Calculated properties

According to r2SCAN meta-GGA, the Hf adatom on the mixed Al/Hf-terminated HfAl(001) surface (CrB structure) (non-reconstructed surface) (remark: not checked against measurements; its lowest form is Hf on Al's site plus Al adatom; a lower path may exist; uses lower magnetic states in which it wasn't relaxed; this ideal face wouldn't be stable in equilibrium) has a hTST prefactor for jumps across [100] of 27 THz and a magnitude of the imaginary mode frequency at the saddle point for the hop across [100] of 1.1 THz.
At the r2SCAN meta-GGA level, a single Al adatom on the Al-terminated (112) surface of D0_22-Al3Hf (surface reconstructed within the as-cleaved cell, lowest-energy structure found) (remark: not checked against measurements; uses lower magnetic states in which it wasn't relaxed) shows a hTST prefactor for jumps across [11-1] of 14 THz and a magnitude of the imaginary mode frequency at the saddle point for the hop across [11-1] of 1.8 THz.
At the r2SCAN meta-GGA level, V_Al at the Al/Cu-terminated C2/m CuAl(20-1) surface (lowest-energy (1×1) reconstruction found, cell with β = 125°) (remark: not checked against measurements; its lowest form is Cu vacancy plus Cu on Al's site; this form of the face wouldn't be stable in equilibrium) shows an effective attempt frequency ν* (Vineyard) for migration along [0-10] of 7.7 THz and a magnitude of the imaginary phonon frequency at the diffusion saddle point, along [0-10] of 1.6 THz.
According to r2SCAN meta-GGA, the Si adatom on the Si-terminated (10-10) surface of C40 NbSi2 (surface reconstructed within the as-cleaved cell, lowest-energy structure found) (remark: not checked against measurements) has a hTST prefactor for jumps across [010] of 2.1 THz and a magnitude of the imaginary mode frequency at the saddle point for the hop across [010] of 3.1 THz.
According to r2SCAN meta-GGA, the Cu vacancy on Al/Cu-terminated D513 Cu2Al3(10-10) (non-reconstructed surface, lowest-γ termination) (remark: not checked against measurements; its lowest form is Cu vacancy plus Al on Cu's site plus Cu on Al's site; this ideal face wouldn't be stable in equilibrium) has a hTST prefactor for jumps across [010] of 4.2 THz and a magnitude of the imaginary mode frequency at the saddle point for the hop across [010] of 1.8 THz.
According to r2SCAN meta-GGA, the Co vacancy on Si-terminated fluorite CoSi2(111) (non-reconstructed surface, lowest-γ termination) (remark: not checked against measurements; the vibrations may not be converged with the k-points; the saddle point is unconfirmed; the vibrations' electronic state is unsure; this ideal face wouldn't be stable in equilibrium) has a ν_HTST of 4.8 THz.
At the r2SCAN meta-GGA level, an adsorbed Al atom on I4/mmm Al4Ca(101) with Al termination (non-reconstructed surface, lowest-γ termination) (remark: not checked against measurements; this ideal face wouldn't be stable in equilibrium) shows a hTST prefactor for jumps across [010] of 42 THz and a magnitude of the imaginary mode frequency at the saddle point for the hop across [010] of 2.3 THz.
At the r2SCAN meta-GGA level, the Si vacancy on Si/Ta-terminated C40 TaSi2(11-20) (ideal cut, lowest-energy termination) (remark: not checked against measurements; its lowest form is Si vacancy plus Si on Ta's site plus Ta on Si's site; this ideal face wouldn't be stable in equilibrium) shows a hTST prefactor for jumps across [001] of 6.1 THz and a magnitude of the imaginary mode frequency at the saddle point for the hop across [001] of 4.3 THz.
According to r2SCAN meta-GGA, an adsorbed Rh atom on Si-terminated RhSi(001) (MnP type) (non-reconstructed surface, lowest-γ termination) (remark: not checked against measurements; its lowest form is Si vacancy plus Si adatom plus Rh adatom; may depend on the cell's size; may not be converged with the cell's size; this ideal face wouldn't be stable in equilibrium) has an effective attempt frequency ν* (Vineyard) for migration along [010] of 22 THz and a magnitude of the imaginary phonon frequency at the diffusion saddle point, along [010] of 2.6 THz.
According to r2SCAN meta-GGA, the Al adatom on Al-terminated θ-CuAl2(211) (non-reconstructed surface, lowest-γ termination) (remark: not checked against measurements; this ideal face wouldn't be stable in equilibrium) has an effective attempt frequency ν* (Vineyard) for migration along [-111] of 58 THz and a magnitude of the imaginary phonon frequency at the diffusion saddle point, along [-111] of 1.8 THz.
At the r2SCAN meta-GGA level, an adatom of iridium on the Ir–Si-terminated (010) facet of IrSi in the MnP structure (non-reconstructed surface) (remark: not checked against measurements; the perfect crystal would probably distort at 0 K; may include the magnetism of the slab's underside; uses lower magnetic states in which it wasn't relaxed; this ideal face wouldn't be stable in equilibrium; the crystal distorts easily, so it may depend on the cell) shows an effective attempt frequency ν* (Vineyard) for migration along [100] of 6.1 THz and a magnitude of the imaginary phonon frequency at the diffusion saddle point, along [100] of 1.8 THz.
At the r2SCAN meta-GGA level, the Ru vacancy on Ru/Si-terminated Pnma Ru2Si(010) (non-reconstructed surface) (remark: not checked against measurements; a lower path may exist; may include the magnetism of the slab's underside; uses lower magnetic states in which it wasn't relaxed; this ideal face wouldn't be stable in equilibrium) shows an effective attempt frequency ν* (Vineyard) for migration along [100] of 36 THz and a magnitude of the imaginary phonon frequency at the diffusion saddle point, along [100] of 2.4 THz.
According to r2SCAN meta-GGA, the Ti adatom on the Si/Ti-terminated C49-TiSi2(001) surface (non-reconstructed surface) (remark: not checked against measurements; its lowest form is Ti on Si's site plus Si adatom; uses lower magnetic states in which it wasn't relaxed; this ideal face wouldn't be stable in equilibrium) has an effective attempt frequency ν* (Vineyard) for migration along [100] of 46 THz and a magnitude of the imaginary phonon frequency at the diffusion saddle point, along [100] of 2.5 THz.